First-principles data

We ran r²SCAN+rVV10 on an inhibitor layer of diethyl disulfide (bound by Et2S2 → 2 C2H5S*) on clean Cu(111) (lateral cell area: 1.48 nm²) (remark: this method missed its lab check on layers' densities and losses) and found that its differential reaction energy per molecule between coverages of 0 and 0.7 nm⁻² is -2.93 eV. When an inhibitor layer of butylsilane (bound by SiH3(nBu) + H* → SiC4H11* + H2) on amorphous HfO2 with 6.7 OH/nm² (lateral cell area: 1.19 nm²) is calculated with HSE06-D3(BJ)//r²SCAN+rVV10 (remark: r2SCAN+rVV10 missed its lab check on layers' densities and losses; one patch of a glass that a learned potential made; this layer may not form), the differential reaction energy per molecule between coverages of 0 and 0.8 nm⁻² is -1.64 eV. We ran RPBE//r²SCAN+rVV10 on an inhibitor layer of phenol (bound by phenol → C6H5O* + ½ H2) on bare TiN(100) (1.78 nm² cell) (remark: r2SCAN+rVV10 missed its lab check on layers' densities and losses; its electronic state is in doubt) and found that its differential reaction energy per molecule between coverages of 0 and 0.6 nm⁻² is -0.35 eV.